Relaxed structures from a DFT study of CO adsorbed on Si-terminated NbSi2(10-12) precovered with 13.7 Si per nm²

They can include metastable forms and reference structures, such as a clean host or a free molecule. Learned potentials proposed many of the starting structures, and made any amorphous part.

A slab (CNb27OSi81), relaxed in rev-vdW-DF2 with the first 45 atoms held:
110
Lattice="14.3393 0 0 -4.658 10.7008 0 0 0 25" pbc="T T F"
Si 10.837 1.617 6
Si 6.56 2.243 6.037
Si -0.275 5.184 6
Si 9.787 5.81 6.037
Si 2.952 8.751 6
Si -1.325 9.377 6.037
Si 13.782 0.504 6.487
Si 2.67 4.071 6.487
Si 5.897 7.638 6.487
Nb 8.364 0.541 6.881
Si 4.105 1.081 6.863
Nb 11.592 4.108 6.881
Si 7.332 4.648 6.863
Nb 0.479 7.674 6.881
Si 10.559 8.215 6.863
Nb 0.284 2.986 7.313
Nb 3.511 6.553 7.313
Nb 6.738 10.12 7.313
Nb 1.702 0.082 7.744
Nb 4.929 3.648 7.744
Nb 8.156 7.215 7.744
Si 9.119 3.031 7.763
Si -1.993 6.598 7.763
Si 1.234 10.165 7.763
Si 12.238 1.901 8.138
Si 1.126 5.468 8.138
Si 4.353 9.035 8.138
Si 6.803 2.023 8.588
Si 2.526 2.649 8.626
Si 10.03 5.59 8.588
Si 5.753 6.216 8.626
Si -1.082 9.157 8.588
Si 8.981 9.783 8.626
Si 9.748 0.911 9.076
Si -1.364 4.478 9.076
Si 1.863 8.045 9.076
Nb 4.331 0.947 9.47
Si 0.071 1.487 9.451
Nb 7.558 4.514 9.47
Si 3.298 5.054 9.451
Nb 10.785 8.081 9.47
Si 6.525 8.621 9.451
Nb 10.589 3.393 9.901
Nb -0.523 6.96 9.901
Nb 2.704 10.526 9.901
Nb 11.996 0.485 10.307
Si 5.08 3.441 10.313
Nb 0.89 4.06 10.338
Si 8.298 6.993 10.317
Si -2.802 10.56 10.305
Nb 4.114 7.632 10.386
Si 8.222 2.264 10.712
Si 11.455 5.849 10.69
Si 0.311 9.426 10.702
Si 12.859 3.049 11.14
Si 9.244 9.576 11.136
Si 2.796 2.44 11.173
Si 5.981 5.987 11.211
Si 1.727 6.641 11.184
Si 4.946 10.143 11.18
Si 9.005 4.868 11.623
Si -2.14 8.431 11.636
Si 5.758 1.331 11.662
Nb 0.315 1.338 12.105
Si 10.405 1.885 12.122
Nb 3.502 4.936 12.099
Si -0.728 5.466 12.092
Si 2.46 9.021 12.075
Nb 6.774 8.472 12.152
Nb 3.337 0.231 12.404
Nb 6.604 3.759 12.388
Nb 9.782 7.388 12.423
Si 12.249 0.174 12.849
Nb 8.001 0.814 12.95
Si 1.23 3.738 12.87
Nb 11.2 4.432 12.912
Nb 0.048 8.028 12.924
Si 4.32 7.438 13.053
Si 7.543 6.156 13.239
Si 4.307 2.699 13.267
Si -3.566 9.731 13.286
Si 12.705 2.456 13.537
Si 0.983 10.419 13.549
Si 8.812 3.268 13.619
Si 1.578 5.963 13.682
Si -2.216 6.783 13.681
Si 5.406 10.121 13.821
Si 8.497 8.694 14.347
Si 1.479 1.983 14.528
Si 4.15 5.491 14.636
Si 13.959 0.355 14.736
Si 6.265 7.607 14.709
Si -1.586 9.775 14.728
Si 6.354 4.54 14.805
Si 3.329 9.187 14.918
Si 9.993 6.749 14.958
Si 3.689 1.363 15.191
Si 1.362 7.788 15.233
Si 0.684 4.168 15.318
Si 10.235 4.474 15.362
Si 8.645 1.637 15.511
Si 12.584 3.792 15.508
Si 6.671 0.385 15.588
C 8.626 3.541 15.62
Si -1.07 7.675 15.646
Si 10.664 0.475 15.908
O 7.431 4.166 16.072
Si 2.317 5.775 16.223
Si 12.736 1.53 16.442
Si 5.19 8.978 16.387

A slab (CNb27OSi81), relaxed in rev-vdW-DF2 with the first 45 atoms held:
110
Lattice="14.3393 0 0 -4.658 10.7008 0 0 0 25" pbc="T T F"
Si 10.837 1.617 6
Si 6.56 2.243 6.037
Si -0.275 5.184 6
Si 9.787 5.81 6.037
Si 2.952 8.751 6
Si -1.325 9.377 6.037
Si 13.782 0.504 6.487
Si 2.67 4.071 6.487
Si 5.897 7.638 6.487
Nb 8.364 0.541 6.881
Si 4.105 1.081 6.863
Nb 11.592 4.108 6.881
Si 7.332 4.648 6.863
Nb 0.479 7.674 6.881
Si 10.559 8.215 6.863
Nb 0.284 2.986 7.313
Nb 3.511 6.553 7.313
Nb 6.738 10.12 7.313
Nb 1.702 0.082 7.744
Nb 4.929 3.648 7.744
Nb 8.156 7.215 7.744
Si 9.119 3.031 7.763
Si -1.993 6.598 7.763
Si 1.234 10.165 7.763
Si 12.238 1.901 8.138
Si 1.126 5.468 8.138
Si 4.353 9.035 8.138
Si 6.803 2.023 8.588
Si 2.526 2.649 8.626
Si 10.03 5.59 8.588
Si 5.753 6.216 8.626
Si -1.082 9.157 8.588
Si 8.981 9.783 8.626
Si 9.748 0.911 9.076
Si -1.364 4.478 9.076
Si 1.863 8.045 9.076
Nb 4.331 0.947 9.47
Si 0.071 1.487 9.451
Nb 7.558 4.514 9.47
Si 3.298 5.054 9.451
Nb 10.785 8.081 9.47
Si 6.525 8.621 9.451
Nb 10.589 3.393 9.901
Nb -0.523 6.96 9.901
Nb 2.704 10.526 9.901
Nb 11.996 0.481 10.303
Si 5.079 3.438 10.312
Nb 0.887 4.064 10.341
Si 8.295 6.992 10.33
Si -2.802 10.556 10.308
Nb 4.112 7.635 10.363
Si 8.226 2.26 10.712
Si 11.455 5.846 10.7
Si 0.306 9.425 10.697
Si 9.25 9.581 11.133
Si 2.794 2.444 11.167
Si 12.857 3.055 11.153
Si 5.981 5.985 11.195
Si 1.724 6.63 11.173
Si 4.947 10.131 11.173
Si 9 4.882 11.619
Si -2.136 8.425 11.642
Si 5.755 1.325 11.666
Nb 0.311 1.337 12.12
Si 10.402 1.883 12.125
Nb 3.519 4.945 12.108
Si -0.744 5.489 12.114
Si 2.452 9.018 12.061
Nb 6.779 8.457 12.178
Nb 3.336 0.238 12.409
Nb 6.611 3.749 12.386
Nb 9.785 7.394 12.444
Si 12.239 0.188 12.833
Nb 8.003 0.796 12.945
Si 1.224 3.752 12.875
Nb 11.194 4.419 12.91
Nb 0.06 8.026 12.909
Si 4.258 7.442 13.007
Si 4.3 2.703 13.26
Si 7.51 6.095 13.315
Si -3.559 9.716 13.301
Si 12.717 2.476 13.574
Si 8.809 3.263 13.619
Si 0.988 10.401 13.552
Si 1.607 5.973 13.677
Si -2.274 6.792 13.711
Si 5.41 10.132 13.809
Si 8.492 8.821 14.301
Si 1.521 1.986 14.514
Si 4.21 5.519 14.668
Si 6.144 7.585 14.663
Si -1.571 9.772 14.727
Si 13.983 0.409 14.751
Si 6.249 4.288 14.824
Si 9.296 6.633 14.916
Si 3.328 9.174 14.931
Si 3.721 1.359 15.196
Si 1.333 7.773 15.233
Si 0.702 4.164 15.313
Si 10.165 4.524 15.369
Si 8.666 1.597 15.502
Si 12.577 3.904 15.488
Si 6.675 0.376 15.593
C 8.611 3.484 15.633
Si -1.098 7.66 15.619
Si 10.704 0.485 15.886
O 7.381 4.047 16.073
Si 2.329 5.782 16.207
Si 12.736 1.616 16.408
Si 5.222 8.995 16.389

A slab (CNb27OSi81), relaxed in rev-vdW-DF2 with the first 45 atoms held:
110
Lattice="14.3393 0 0 -4.658 10.7008 0 0 0 25" pbc="T T F"
Si 10.837 1.617 6
Si 6.56 2.243 6.037
Si -0.275 5.184 6
Si 9.787 5.81 6.037
Si 2.952 8.751 6
Si -1.325 9.377 6.037
Si 13.782 0.504 6.487
Si 2.67 4.071 6.487
Si 5.897 7.638 6.487
Nb 8.364 0.541 6.881
Si 4.105 1.081 6.863
Nb 11.592 4.108 6.881
Si 7.332 4.648 6.863
Nb 0.479 7.674 6.881
Si 10.559 8.215 6.863
Nb 0.284 2.986 7.313
Nb 3.511 6.553 7.313
Nb 6.738 10.12 7.313
Nb 1.702 0.082 7.744
Nb 4.929 3.648 7.744
Nb 8.156 7.215 7.744
Si 9.119 3.031 7.763
Si -1.993 6.598 7.763
Si 1.234 10.165 7.763
Si 12.238 1.901 8.138
Si 1.126 5.468 8.138
Si 4.353 9.035 8.138
Si 6.803 2.023 8.588
Si 2.526 2.649 8.626
Si 10.03 5.59 8.588
Si 5.753 6.216 8.626
Si -1.082 9.157 8.588
Si 8.981 9.783 8.626
Si 9.748 0.911 9.076
Si -1.364 4.478 9.076
Si 1.863 8.045 9.076
Nb 4.331 0.947 9.47
Si 0.071 1.487 9.451
Nb 7.558 4.514 9.47
Si 3.298 5.054 9.451
Nb 10.785 8.081 9.47
Si 6.525 8.621 9.451
Nb 10.589 3.393 9.901
Nb -0.523 6.96 9.901
Nb 2.704 10.526 9.901
Nb 11.993 0.478 10.321
Si 5.088 3.43 10.309
Nb 0.888 4.07 10.346
Si 8.332 7.008 10.333
Nb 4.112 7.63 10.313
Si -2.801 10.554 10.318
Si 8.211 2.274 10.701
Si 11.458 5.835 10.713
Si 0.313 9.424 10.699
Si 5.95 5.982 11.144
Si 2.792 2.445 11.173
Si 12.852 3.055 11.165
Si 1.723 6.629 11.158
Si 9.251 9.564 11.17
Si 4.928 10.16 11.174
Si 9.004 4.884 11.623
Si 5.759 1.341 11.669
Si -2.135 8.408 11.661
Nb 0.33 1.338 12.115
Si 10.393 1.9 12.088
Nb 3.544 4.95 12.062
Si -0.751 5.499 12.118
Si 2.482 9.041 12.096
Nb 6.737 8.485 12.162
Nb 3.351 0.242 12.419
Nb 6.596 3.799 12.412
Nb 9.768 7.343 12.537
Si 12.193 0.216 12.887
Si 1.204 3.797 12.881
Nb 11.217 4.408 12.941
Si 4.179 7.46 12.9
Nb 0.088 8.032 12.921
Nb 8 0.856 12.962
Si 7.463 6.176 13.133
Si 4.303 2.685 13.252
Si -3.546 9.713 13.34
Si 12.808 2.481 13.59
Si 8.855 3.293 13.558
Si 1.01 10.428 13.571
Si 1.742 6.037 13.678
Si -2.216 6.785 13.758
Si 5.326 10.115 13.806
Si 8.482 8.873 14.242
Si 1.658 1.978 14.438
Si 4.36 5.58 14.524
Si 5.915 7.609 14.579
Si -1.539 9.769 14.749
Si 14.09 0.449 14.765
Si 6.845 4.746 14.98
Si 9.075 6.074 14.992
Si 3.852 1.336 15.211
Si 1.46 7.873 15.202
Si 3.265 9.524 15.242
Si 0.816 4.204 15.285
Si -1.692 4.032 15.374
Si 8.834 1.857 15.484
Si 6.694 0.791 15.555
Si 10.139 4.04 15.56
Si -0.99 7.671 15.635
Si 10.836 0.601 15.762
C 8.804 7.766 15.923
Si 2.47 5.829 16.144
Si 12.858 1.75 16.378
Si 5.33 9.133 16.373
O 9.139 8.207 16.988
